Formula	Symmetry	Functional	Density of states at the Fermi level [per eV per atom]
Sc3CoGa	Fmmm, #69	r2SCAN meta-GGA	0.74